Computed values

rhombohedral PtPd3Ga4 (space group No. 146), gold replacing palladium, 1 out of 12 by DFT (PBEsol) → substitution energy 0.83 eV
triclinic Ta3W2Mo2 (space group No. 2), (010) surface, thickness t = 11.9 Å by r2SCAN+rVV10 → surface energy 3.71 J/m²